MS0 run on BaSrNi2Sn2 in Cm, +1.5% (001) biaxial strain finished: DOS within ~0.2 eV of EF = 0.593 states/eV per atom
MACE-MPA-0 (machine-learned potential) run on LiGeBiTe3 in P3m1 finished: C44 = 8.67 GPa, VRH Poisson's ratio = 0.297, polycrystalline P-wave velocity = 2.643 km s⁻¹, aggregate shear-wave velocity VS = 1.419 km s⁻¹, Debye temperature derived from elastic moduli = 152.9 K
r²SCAN run on InSbTe2 in R-3m finished: calculated energy gap = 0.00 eV
rev-vdW-DF2 run on Ge4S5Te3 in P3m1 finished: E_f = -0.15 eV per atom